| crystal | case | theory | avg. d(Y–O_carboxyl) [Å] | average Y–OH₂ bond length [Å] | number of hydrogen bonds donated to outer-sphere water molecules | count of accepted hydrogen bonds from outer-sphere water |
|---|---|---|---|---|---|---|
| aqueous [Y(C3H2O4)2(H2O)5]⁻ | square antiprismatic, singlet, ligand bound by 3 carboxyl O; ligand, in any protonation state: malonate | B3LYP-D4/C-PCM with 12 explicit outer waters | 2.349 | 2.434 | 7 | 9 |